Computed values

LaPO4 (space group P6222, #180) was studied in r²SCAN+rVV10, where its net magnetic moment equals 0.0 μB per atom.
Th7Fe3 (space group P63mc, #186) was studied in PBE, where its net magnetic moment equals 0.0 μB per atom.
MnFe2InO4(OH)4 (space group P21, #4) was studied in r2SCAN, where its net magnetic moment equals 0.0 μB per atom.
Within r²SCAN+rVV10, Cs2NiO3 (space group Cmcm, #63) is found to have a net magnetic moment of 0.0 μB per atom.
Within PBE, CaTa2O6 (space group C2/m) is found to have a net magnetic moment of 0.0 μB per atom.
BaCu2ThTe4 (space group Cm, #8) was studied in HSEsol, where its net magnetic moment equals 0.0 μB per atom.
NiSiN2 (space group I212121, #24) was studied in r2SCAN, where its net magnetic moment equals 0.0 μB per atom.
ZrHg2GeTe (space group P4/nmm) was studied in r2SCAN, where its net magnetic moment equals 0.0 μB per atom.
Within r2SCAN, NaVSiO5 (space group Cc, #9) is found to have a net magnetic moment of 0.0 μB per atom.
Na2CO2(C2O4) (space group C2/m, #12) was studied in HSE06, where its net magnetic moment equals 0.0 μB per atom.
Na3Ni11Co3O28 (space group P1, #1) was studied in r²SCAN+rVV10 (remark: the magnetic order is undecided), where its net magnetic moment equals 0.0 μB per atom.
Within r²SCAN+rVV10, NaCaN4 (space group I41/amd, #141) is found to have a net magnetic moment of 0.0 μB per atom.
Within PBE, Lu4Os7Ge6 (space group Im-3m) is found to have a net magnetic moment of 0.0 μB per atom.
Within r²SCAN+rVV10, Ba2CuNS (space group I4mm, #107) is found to have a net magnetic moment of 0.0 μB per atom.
FeIr (space group I41/amd, #141) was studied in r2SCAN, where its net magnetic moment equals 0.0 μB per atom.
Within LDA, ZrCl (space group P-3m1, #164) is found to have a net magnetic moment of 0.0 μB per atom.
NbO2Cl (space group Pnma, #62) was studied in r²SCAN+rVV10, where its net magnetic moment equals 0.0 μB per atom.
BiCoAsO6 (space group P312, #149) was studied in r²SCAN+U, where its net magnetic moment equals 0.0 μB per atom.
Within r2SCAN, CaCl2 (space group R-3m, #166) is found to have a net magnetic moment of 0.0 μB per atom.
Within r²SCAN+rVV10, MgCl2·H2O (space group Pnma, #62) is found to have a net magnetic moment of 0.0 μB per atom.
LaCuTeSe (space group P21/c, #14) was studied in PBE, where its net magnetic moment equals 0.0 μB per atom.
Yb2ScSi2 (space group P4/mbm, #127) was studied in r2SCAN (remark: the magnetic order is undecided), where its net magnetic moment equals 0.0 μB per atom.
LiZrNi2H5 (space group P4/mmm, #123) was studied in PBEsol, where its net magnetic moment equals 0.0 μB per atom.
Cs3CrF5 (space group P4/mmm, #123) was studied in r²SCAN+U, where its net magnetic moment equals 0.0 μB per atom.